formula	symmetry	method	remark	result
MgS	Pnma	TDDFT on the F centre (PBE0, in an embedded cluster)	-	mean energy of the F centre's absorption band by TDDFT 3.25 eV; photon energy of the lowest part of the F centre's band by TDDFT 2.92 eV; splitting of the F centre's band by TDDFT 0.70 eV
KTi2O4	Pmmn, #59	DFT (r2SCAN)	the magnetic order is undecided	net magnetic moment 0.00 μB/atom